{"compound": "TiPt", "space_group": "P4/mmm", "system": "neutral oxygen interstitial, supercell of 32 atoms", "method": "TASK", "density of states within about 0.4 eV of the Fermi level [states/eV per atom]": 0.858}
{"compound": "MnCo2Pd3Ni9", "space_group": "Cm", "method": "r2SCAN meta-GGA", "density of states within about 0.4 eV of the Fermi level [states/eV per atom]": 1.022, "spin polarisation near the Fermi level [%]": -66.70, "largest spin moment on one atom [μB]": 3.492}
{"compound": "Zr5ZnPb3", "space_group": "P63/mcm", "method": "DFT (PBEsol)", "density of states within about 0.4 eV of the Fermi level [states/eV per atom]": 0.686}
{"compound": "Sr3Fe2SnO9", "space_group": "P-3", "method": "HSE06 hybrid DFT", "density of states within about 0.4 eV of the Fermi level [states/eV per atom]": 0.053, "spin polarisation near the Fermi level [%]": 94.09, "largest spin moment on one atom [μB]": 3.643}
{"compound": "Sr5Ge3", "space_group": "I4/mcm", "system": "lanthanum atom occupying a strontium lattice site (4-fold site), with 5% lanthanum", "method": "r2SCAN-L", "remark": "doubtful: the average over energy may be far from the value at the Fermi level itself, and can even change the other way", "density of states within about 0.4 eV of the Fermi level [states/eV per atom]": 0.394}
{"compound": "Ni5Al3", "space_group": "Cmmm", "system": "Zn substituting for Ni (next to 4 Al and 8 Ni), 1 in 20", "method": "HSE06 hybrid DFT", "density of states within about 0.4 eV of the Fermi level [states/eV per atom]": 0.329}
{"compound": "Sc2Pt9Zn", "space_group": "P4/mmm", "system": "neutral missing platinum atom (site 4 of 4), supercell of 24 atoms", "method": "DFT (PBEsol)", "density of states within about 0.4 eV of the Fermi level [states/eV per atom]": 0.658}
{"compound": "Pt4Cu3Al3", "space_group": "P1", "system": "neutral Pt vacancy (next to 3 Al, 5 Cu and 3 Pt), 30-atom cell", "method": "DFT-LDA", "density of states within about 0.4 eV of the Fermi level [states/eV per atom]": 0.383}
{"compound": "Ti4NiAgAl6", "space_group": "Imm2", "method": "HISS", "density of states within about 0.4 eV of the Fermi level [states/eV per atom]": 0.426}
{"compound": "BaPb3", "space_group": "R-3m", "method": "DFT (PBEsol)", "density of states within about 0.4 eV of the Fermi level [states/eV per atom]": 0.512}
{"compound": "tetragonal yttrium dicarbide", "system": "gadolinium atom occupying an yttrium lattice site, 1 in every 8 substituted", "method": "r2SCAN meta-GGA", "density of states within about 0.4 eV of the Fermi level [states/eV per atom]": 0.254, "spin polarisation near the Fermi level [%]": -1.18, "net spin moment of the cell [μB]": 6.989, "largest spin moment on one atom [μB]": 6.974}
{"compound": "Zr3MoSi2", "space_group": "Pmc21", "method": "DFT (PBEsol)", "density of states within about 0.4 eV of the Fermi level [states/eV per atom]": 0.702}
{"compound": "La3Ir7Pt2", "space_group": "C2/m", "method": "mBEEF", "density of states within about 0.4 eV of the Fermi level [states/eV per atom]": 0.800}
{"compound": "TaMoN", "space_group": "P4/nmm", "system": "antimony atom occupying a molybdenum lattice site, with 6.25% antimony", "method": "r2SCAN meta-GGA", "density of states within about 0.4 eV of the Fermi level [states/eV per atom]": 0.260}
{"compound": "YErNi6Si4", "space_group": "P6/mmm", "method": "HSE06 hybrid DFT", "remark": "not the ground state; doubtful: the cells may be in different spin or electronic states, so their differences needn't come from the stated change", "density of states within about 0.4 eV of the Fermi level [states/eV per atom]": 0.504, "energy of mixing from YNi3Si2 and ErNi3Si2 in the P6/mmm structure [meV/atom]": -11.43}
{"compound": "Cu3AlTe4", "space_group": "I-42m", "method": "r2SCAN meta-GGA", "density of states within about 0.4 eV of the Fermi level [states/eV per atom]": 0.549}